Calculated properties

Q: What does ωB97X-D3(BJ) give for gaseous RhS⁺ (quintet, cation of: rhodium monosulfide)?
A: The internuclear separation R(Rh–S) is 2.116 angstrom.

Q: What does ωB97X-D3(BJ) give for gaseous RhS (name: rhodium monosulfide)?
A: The internuclear separation R(Rh–S) is 2.044 angstrom.